Computed values

van der Waals stack of 5 WS₂ sheets in the order AbA, CaC, AcA, CbC, BcB, sites labeled bottom to top, uppercase for anions and lowercase for cations by rev-vdW-DF2 with spin-orbit coupling (remark: not checked against measurements) => vacuum-aligned CBM at fractional position 0.53 along Γ→K (top-side vacuum reference) -4.403 eV, fraction of the CBM state localized on layer 1 from the bottom 2 %, fraction of the CBM state localized on layer 2 from the bottom 14 %, fraction of the CBM state localized on layer 3 from the bottom 51 %, fraction of the CBM state localized on layer 4 from the bottom 28 %, fraction of the CBM state localized on layer 5 from the bottom 5 %
a 5-layer stack of WSe2 in AbA BcB CbC AcA CaC stacking, sites lettered from the bottom, anions in capitals by r2SCAN+rVV10 (remark: not checked against measurements) => vacuum-aligned CBM at fractional position 0.53 along Γ→K (top-side vacuum reference) -3.806 eV, fraction of the CBM state localized on layer 1 from the bottom 6 %, fraction of the CBM state localized on layer 2 from the bottom 17 %, fraction of the CBM state localized on layer 3 from the bottom 27 %, fraction of the CBM state localized on layer 4 from the bottom 33 %, fraction of the CBM state localized on layer 5 from the bottom 16 %
van der Waals stack of two identically oriented BN monolayers in the Ab Bc arrangement, sites labeled bottom to top, uppercase for anions and lowercase for cations by HSE06 on r2SCAN+rVV10 geometries (remark: not checked against measurements; the conduction edge is a shallow state that may depend on the vacuum's width) => conduction band edge at Γ with respect to the vacuum level above the slab -0.759 eV, fraction of the CBM state localized on layer 1 from the bottom 43 %, fraction of the CBM state localized on layer 2 from the bottom 57 %
a 5-layer stack of MoS2 in AbA BcB AbA BaB AbA stacking, sites lettered from the bottom, anions in capitals by r2SCAN+rVV10 (remark: not checked against measurements) => vacuum-aligned CBM at fractional position 0.53 along Γ→K (top-side vacuum reference) -4.402 eV, fraction of the CBM state localized on layer 1 from the bottom 4 %, fraction of the CBM state localized on layer 2 from the bottom 12 %, fraction of the CBM state localized on layer 3 from the bottom 33 %, fraction of the CBM state localized on layer 4 from the bottom 37 %, fraction of the CBM state localized on layer 5 from the bottom 14 %